Task: estimate the PET-OMat-S+D3(BJ) (machine-learned potential) result for Ge$_5$SiP$_6$ [No. 8].
Answer: formation energy -0.03 eV atom⁻¹